{"compound": "tetragonal Na2Rb2SeTe", "space_group": "P4mm", "method": "WC", "calculated VBM–CBM gap [eV]": 1.79}
{"compound": "orthorhombic GaInB2Sb4", "space_group": "Amm2", "method": "HISS", "calculated VBM–CBM gap [eV]": 0.15}
{"compound": "rhombohedral NiPtRuSi3", "space_group": "R3m", "method": "r2SCAN+rVV10", "calculated VBM–CBM gap [eV]": 0.00}
{"compound": "hexagonal Hf4AsGeN2", "space_group": "P-6m2", "method": "PBEsol", "calculated VBM–CBM gap [eV]": 0.00}
{"compound": "trigonal Ge2Bi2S5", "space_group": "P-3m1", "method": "DD-r2SCANH", "calculated VBM–CBM gap [eV]": 0.94}
{"compound": "rhombohedral LaCl2Br", "space_group": "R-3m", "method": "r2SCAN+rVV10", "calculated VBM–CBM gap [eV]": 3.19}
{"compound": "trigonal Ga2BP3", "space_group": "P3m1", "system": "-0.75% biaxial strain in the (0001) plane", "method": "r2SCAN", "calculated VBM–CBM gap [eV]": 1.06}
{"compound": "Zn5S3SeTe", "space_group": "R3m", "system": "-1.5% biaxial strain in the (10-10) plane", "method": "HSE06", "calculated VBM–CBM gap [eV]": 1.18}
{"compound": "tetragonal Pd3NiNb4Ta4", "space_group": "I4mm", "method": "HSE06", "calculated VBM–CBM gap [eV]": 0.00}
{"compound": "tetragonal MgBaAsF", "space_group": "P4/nmm", "system": "on the lattice of BaMgPF", "method": "PBEsol", "calculated VBM–CBM gap [eV]": 1.47}
{"compound": "tetragonal SnPt2Ti2Si", "space_group": "P-4m2", "method": "PBEsol", "calculated VBM–CBM gap [eV]": 0.84}
{"compound": "tetragonal Cu3CaGe", "space_group": "P4mm", "method": "HSE06", "calculated VBM–CBM gap [eV]": 0.00}